Computed values

DFT-r2SCAN run on amorphous InGaZnO4 of low density (5.24 g/cm³), O atom (bonded to 1 In, 1 Ga and 1 Zn; 3.01 Å from the defect) at an O vacancy holding two H (charge 0; as two H on metals; the missing O was bonded to 2 Ga and 2 Zn; nearest metals Ga at 1.8 Å, Zn at 2.1 Å, Ga at 2.7 Å, Zn at 2.7 Å and Zn at 3.6 Å) (remark: not checked against measurements; a learned potential made the glass; includes a lasting rearrangement of the glass; with the core hole its sign may differ) finished: O 1s binding energy shift without final-state effects, relative to the O average in the defect-free film = 0.05 eV, initial-state chemical shift of the O 1s XPS binding energy from the same atom's defect-free value = -0.21 eV
DFT-r2SCAN run on amorphous phase of In-Ga-Zn-O with 1:3:2 cation stoichiometry, In atom (neighbours O at 2.13, 2.16, 2.17 and 2.37 Å; nearest metal Ga at 3.19 Å; 2.07 Å from the defect) with the most spin in its sphere at an O vacancy (charge +1; the missing O was bonded to 1 In and 2 Ga; nearest metals In at 2.1 Å, Ga at 2.1 Å, Ga at 2.8 Å, Ga at 3.2 Å and Ga at 3.3 Å) (remark: a learned potential made the glass; it may ionize in a larger cell; this form is never the stable one in HSE06) finished: l = 0 component of the spin population in the atom's PAW augmentation sphere = 0.151 electrons, np↑ − np↓ within the atomic PAW sphere = 0.045 electrons, l = 2 spin population in the atom's PAW augmentation sphere = 0.002 electrons
r2SCAN with HSE06 band edges run on zinc-blende BP, C on the P site (remark: this method missed its lab check) finished: highest thermodynamically stable charge state = 0.00 e, lowest stable charge state = -1 e
r2SCAN+rVV10 run on amorphous HfO2 with 6.7 OH/nm², MoO2Cl2 adsorbed on a full inhibitor layer of ethanol (bound by EtOH + OH* → C2H5O* + H2O; 5.9 per nm²), 1.19 nm² cell (remark: one patch of a glass that a learned potential made) finished: smallest separation between an Mo atom of the molecule and an H atom of an inhibitor = 2.87 Å, height of the precursor Mo atom above the topmost heavy atom of the undisturbed layer = -0.6 Å, Bader charge of the adsorbate = -0.02 e
DFT-r2SCAN run on Σ33 (225)[1-10] symmetric tilt grain boundary in diamond-cubic Si (remark: not checked against measurements) finished: work of separation = 2.56 J/m2
RPBE//r2SCAN+rVV10 run on clean GaN(10-10), reaction SiH4(g) → SiH3* + H* (dissociative adsorption; SiH3 goes to the N atom and H to the Ga atom) at two top atoms that surface each other across a trough (bare Ga and bare N), 1.32 nm² cell (remark: not checked against measurements) finished: binding energy before reaction (negative if bound) = 0.05 eV, overall reaction energy, from the separated reactants to the product = -0.96 eV
RPBE run on Ta2Si [I4/mcm], missing Si atom (remark: the same calculation in r2SCAN missed its lab check on diffusion in compounds) finished: migration energy along the c axis = 1.29 eV, Q∥c (formation plus migration), stoichiometric crystal at 300 °C = 3.71 eV
r2SCAN on HSE06 geometries run on α-quartz SiO2 [P3221], Al on Si's site next to N on O's site, charge +1, spin 1/2, about C1 symmetry, nucleus: O with 2 Si at 1.59 to 1.63 Å, 2.73 Å from the atom with the most spin (remark: in a test radical the isotropic part was over 25% off the all-electron value) finished: isotropic part of the ¹⁷O hyperfine tensor = -6.43 MHz, axial component of the ¹⁷O hyperfine tensor, (A∥ − A_iso)/2 = -4.60 MHz
DFT-HSE06 run on alpha-Ga2O3, Sb on the Ga site, neutral finished: smallest eigenvalue of the on-site force-constant matrix of Sb = 14.6 eV/Å², middle eigenvalue of the on-site force-constant matrix of Sb = 17.8 eV/Å², on-site IFC of Sb (stiffest axis) = 17.8 eV/Å²
transition-state theory on r2SCAN+rVV10 run on clean ruthenium (0001) surface, (benzene)(1,3-cyclohexadiene)ruthenium adsorbed on a full inhibitor layer of bis(dimethylamino)dimethylsilane (bound by SiMe2(NMe2)2 → SiC6H17N2* + ½ H2; 1.9 per nm²), less one molecule per cell,, 1.57 nm² cell, gas at 10 Pa (remark: not checked against measurements; with estimated vibrations) finished: log10 of the equilibrium fractional coverage by the intact molecule at 250 °C, ignoring reactions = 0.0
r2SCAN+rVV10 run on bare Pt(111), C atom (in C9H9O3Ru; bonded to O and Ru, and to Pt of the surface; one of 2 alike) of the adsorbed product of the step Ru(dmbd)(CO)3 → C9H9O3Ru* + H* (Ru(dmbd)(CO)3 dissociates at a C-H bond of one of the diene's methyls; dmbd = 2,3-dimethylbutadiene), coverage 0.94 per nm² (remark: the program warned about the relaxation's electronic state; the product may have lower forms) finished: bond distance R(C–O) = 1.17 Å, bond distance R(C–Ru) = 2.13 Å, C–Pt bond length to the surface = 1.97 Å, height along the surface normal, measured from the adsorbate-free slab's topmost heavy atom = 2.1 Å
r2SCAN+rVV10 run on V/N co-substituted polar orthorhombic Hf0.5Zr0.5O2, V at 6.25% of the cation sublattice and N at 3.12% of the anion sublattice, stress-free, one quasi-random Hf15Zr15V2O62N2 cell, uniform polarization reversal with oxygen crossing the cation planes, through Pbcm (remark: not checked against measurements) finished: polarisation switching barrier = 135.4 meV per formula unit, energy difference between the reversed and initial states at fixed dopant positions = 1.3 meV per formula unit, half of the polarisation reversal 2P_s along the c-axis = 71.7 μC/cm2
DD-PBE0 on HSE06 geometries run on 4H-SiC, complex formed by a missing C atom and a missing C atom, 4H polytype, charge +1, spin 1/2, on the hexagonal site of C and the quasi-cubic site of C, about Cs symmetry, nucleus: Si with 2 C at 2.02 to 2.03 Å and 3 Si at 2.38 to 2.64 Å, 2.62 Å from the atom with the most spin (remark: the isotropic part lacks core polarization) finished: Si-29 contact hyperfine constant = 83.2 MHz, anisotropic part b of the silicon-29 hyperfine interaction (where A∥ = a + 2b) = -8.20 MHz
LAK on r2SCAN geometries run on non-crystalline In-Ga oxide of metal composition In:Ga = 3:1, In atom (bonded to 5 O; 2.58 Å from the defect) at interstitial H (charge +1; as a hydroxyl; nearest metals Ga at 2.4 Å, In at 2.5 Å, Ga at 2.5 Å, In at 2.6 Å and In at 3.3 Å) (remark: such values missed their lab check, which had only other elements; a learned potential made the glass) finished: ¹¹⁵In nuclear quadrupole coupling constant (C_Q) = -50 MHz
rev-vdW-DF2 run on the reaction Mo(CH3)Cl* → MoCl* + CH3* on Mo(110) (remark: this method puts whole depositions too far uphill) finished: ΔE of reaction with adsorbates at infinite separation = 0.09 eV
r2SCAN + one-dimensional multiphonon theory with HSE06 coupling run on zinc-blende InP [F-43m], vacancy of In, net spin 1 μB at charge -2 and 0 μB at charge -3 (remark: such values missed their lab check badly, and real capture can be far faster) finished: direct multiphonon-emission cross section for conduction-band electron capture at 300 K, q = -2 = 9.2e-18 cm²
HSE06 ΔSCF run on SiO2-covered Si3N4, N atom (bonded to 1 H at 1.03 Å and 3 Si at 1.81 to 2.06 Å; 4.8 Å from the defect's centre; 3.2 Å into the amorphous Si3N4 from the interface) at an N vacancy (charge +1; 5.8 Å into the amorphous Si3N4 from the interface) in a stack (remark: atoms' shifts narrowly missed their lab check; one small model of the interface; atoms move off their sites) finished: N 1s binding energy shift relative to the average inside the defect-free amorphous Si3N4 = 2.54 eV
RPBE on rescaled rev-vdW-DF2 geometries run on Ti-doped Ir(111) (one substitutional Ti in the topmost layer) (remark: the same calculation in rev-vdW-DF2 missed its lab check on pure metals) finished: reaction energy ΔE for host + Ti(s) → Ti-substituted host + Ir(s) = -2.30 eV, segregation energy relative to the equivalent site 4.4 Å below the surface (negative if this site is favored) = 0.30 eV
LC-ωPBE-D3(BJ)/SMD//B3LYP-D4 with no outer waters run on the aqueous equilibrium [MoO3(OH)]⁻ + C6H6O2 ⇌ [MoO2(C6H4O2)(OH)(H2O)]⁻, ligand, in any protonation state: catecholate (remark: not checked against measurements, and ωB97M-V/SMD's mean absolute error on binding constants is 8.1 log units) finished: log K value for the reaction at 25 °C = -0.8
scalar-relativistic r2SCAN run on isolated Cu⁰–In⁰ atom pair, lowest electronic state found, relative to the separate atoms (remark: not checked against measurements) finished: V(r = 1.3 Å) = 39.33 eV, V(r = 1.4 Å) = 24.51 eV, V(r = 1.5 Å) = 15.13 eV, V(r = 1.6 Å) = 8.899 eV, V(r = 1.8 Å) = 2.120 eV, V(r = 2 Å) = -0.754 eV
B2GP-PLYP-D3(BJ)//ωB97X-D3(BJ) run on gaseous BCl(AsH3), name: (arsine)chloroboron (remark: not checked against measurements) finished: vertical photodetachment energy of the anion in its rearranged form = 0.86 eV
harmonic transition-state theory on rev-vdW-DF2 run on reaction Al(EtCp)I* → AlI* + (EtCp)* on Al/Ni-terminated NiAl(110) (remark: this method missed its lab check on barriers) finished: log10 of the forward rate coefficient in s⁻¹ at 200 °C = 6.7, log10 of the forward rate coefficient in s⁻¹ at 300 °C = 7.6, log10 of the forward rate coefficient in s⁻¹ at 400 °C = 8.3, log10 of the reverse rate constant in s⁻¹ at 300 °C, per site at unit coverages = 10.5
rev-vdW-DF2 run on the reaction CHNH* → CNH* + H* on N/Ti-terminated TiN(100) finished: transition-state C–H bond length for the bond being broken = 1.83 Å, ν_imag of the transition state (magnitude, slab frozen) = 606 cm⁻¹, Bader charge on the adsorbate in the transition state (net) = -0.65 e, E_ZPE(TS) − E_ZPE(IS) = -0.14 eV
r2SCAN+rVV10//rev-vdW-DF2 run on SiCl adsorbed on the Rh(111) surface precovered with 15.9 × 10^14 Si atoms/cm², 1.01 nm² cell (remark: the same calculation in rev-vdW-DF2 missed its lab check on clean surfaces; the slab's lower magnetic state isn't used) finished: formation energy relative to SiH4(g), HCl(g) and H2(g) = -1.48 eV, coverage-induced change in adsorption energy from the clean surface (positive if weaker) = 1.60 eV